{"compound": "Ta5NbW6", "space_group": "Immm", "method": "r2SCAN", "cell parameter a [Å]": 4.567, "b lattice parameter [Å]": 6.456, "c-axis length [Å]": 13.66}
{"compound": "Sc2HfTaC4", "space_group": "P2/m", "method": "r2SCAN", "cell parameter a [Å]": 5.626, "b lattice parameter [Å]": 3.243, "c-axis length [Å]": 5.654}
{"compound": "Cu3Au-type Pd3Sn", "system": "Ca replacing Pd (Ca_Pd), 1 in 24", "method": "r2SCAN", "cell parameter a [Å]": 4.032, "average distance from the impurity site to the 12 nearest atoms [Å]": 2.914, "relative change in volume per atom [%]": 2.213}
{"compound": "PbTi2O5", "space_group": "Pmmn", "method": "HSE06", "cell parameter a [Å]": 3.706, "b lattice parameter [Å]": 11.57, "c-axis length [Å]": 5.297, "density [g/cm^3]": 5.596, "mean NN distance [Å]": 1.900, "minimum interatomic distance [Å]": 1.693}
{"compound": "ordered MgSnP1.5As0.5", "space_group": "C2", "method": "r2SCAN", "cell parameter a [Å]": 13.02, "b lattice parameter [Å]": 5.933, "c-axis length [Å]": 5.968}
{"compound": "HfCo3Al2", "space_group": "P-3m1", "system": "Ir replacing Co (Ir_Co) (next to 4 Al and 4 Hf), 1 in 18", "method": "PBEsol", "cell parameter a [Å]": 4.160, "c-axis length [Å]": 10.22, "average distance from the impurity site to the 8 nearest atoms [Å]": 2.621, "relative change in volume per atom [%]": 1.221}
{"compound": "Ti2InN", "space_group": "P63/mmc", "system": "Ba replacing Ti (Ba_Ti), 1 in 16", "method": "PBEsol", "cell parameter a [Å]": 3.111, "c-axis length [Å]": 14.23, "average distance from the impurity site to the 3 nearest atoms [Å]": 2.551, "relative change in volume per atom [%]": 6.418}
{"compound": "MgRuIrGe", "space_group": "F-43m", "method": "r2SCAN", "cell parameter a [Å]": 6.056}